[SCAN] cubic ZrPdAuIn (F-43m), +2% equibiaxial strain in (111): electronic density of states near the Fermi level (within about 0.2 eV) = 0.429 states/eV per atom, ⟨v_F⟩ = 6.224 10⁵ m/s
[HSE06] LiCu2SbSe4 (I-42m): calculated minimum vertical band gap = 0.710 eV
[HSE06] PbMn2SeTe2 (P3m1) (remark: not the ground state): calculated band gap E_g = 1.07 eV
[r2SCAN] orthorhombic Ru3Pt (Imm2): aggregate shear-wave velocity V_S = 3.151 km s⁻¹, elastic Debye temperature θ_D = 435.7 K
[WC] Ni2SiO4 (Fd-3m), -1.5% uniaxial strain along [111]: magnetization M = 0.57 μB per atom
[BLYP] Ti6NbAl5 (P2/m), at 8 GPa: electronic density of states near the Fermi level (within about 0.4 eV) = 0.804 states/eV per atom
[PBEsol] cubic Co7Ge (Fm-3m): magnetization M = 1.19 μB per atom
[r2SCAN] tetragonal Ce3Ni2B2N3 (I4/mmm), +0.5% equibiaxial strain in (001): out-of-plane strain ε_⊥ for the (001) orientation = -0.338 %